Calculated properties

| Crystal | Case | Functional | Remark | Result |
|---|---|---|---|---|
| gaseous N(CH3)3 | 10 Pa mixed with 100 Pa of N2 | unimolecular rate theory on ωB97M(2)//PBE0-D3(BJ) | the same calculation in ωB97M-V missed its lab check on main-group rates | log k upper limit (base 10, k in s⁻¹) for total one-step unimolecular decomposition at 100 °C -27.0; log k upper limit (base 10, k in s⁻¹) for total one-step unimolecular decomposition at 200 °C -17.1; log k upper limit (base 10, k in s⁻¹) for total one-step unimolecular decomposition at 300 °C -10.7; log k upper limit (base 10, k in s⁻¹) for total one-step unimolecular decomposition at 400 °C -6.2; T at which k_uni,max = 0.01 s⁻¹ (upper bound, all one-step unimolecular decomposition channels) 540 °C |
| gaseous SiI2 | 10 Pa in 100 Pa of N2 | unimolecular rate theory on r²SCAN-D4//PBE0-D3(BJ) | the same calculation in ωB97M-V missed its lab check on main-group rates | log k upper limit (base 10, k in s⁻¹) for total one-step unimolecular decomposition at 100 °C -27.5; log k upper limit (base 10, k in s⁻¹) for total one-step unimolecular decomposition at 200 °C -19.8; log k upper limit (base 10, k in s⁻¹) for total one-step unimolecular decomposition at 300 °C -14.7; log k upper limit (base 10, k in s⁻¹) for total one-step unimolecular decomposition at 400 °C -11.2 |
| gaseous BH2OC(CH3)(CHC(CH3)(O)) | 10 Pa mixed with 100 Pa of N2 | unimolecular rate theory on ωB97M-V//PBE0-D3(BJ) | this method missed its lab check on main-group rates; faster routes may be missing | log k upper limit (base 10, k in s⁻¹) for total one-step unimolecular decomposition at 100 °C -18.0; log k upper limit (base 10, k in s⁻¹) for total one-step unimolecular decomposition at 200 °C -10.7; log k upper limit (base 10, k in s⁻¹) for total one-step unimolecular decomposition at 300 °C -5.9; log k upper limit (base 10, k in s⁻¹) for total one-step unimolecular decomposition at 400 °C -2.5; T at which k_uni,max = 0.01 s⁻¹ (upper bound, all one-step unimolecular decomposition channels) 420 °C |
| gaseous C2H6 | 10 Pa mixed with 100 Pa of N2 | unimolecular rate theory on PBE0-D3(BJ) | the same calculation in ωB97M-V missed its lab check on main-group rates; faster routes may be missing | log k upper limit (base 10, k in s⁻¹) for total one-step unimolecular decomposition at 100 °C -34.4; log k upper limit (base 10, k in s⁻¹) for total one-step unimolecular decomposition at 200 °C -23.7; log k upper limit (base 10, k in s⁻¹) for total one-step unimolecular decomposition at 300 °C -16.8; log k upper limit (base 10, k in s⁻¹) for total one-step unimolecular decomposition at 400 °C -12.0 |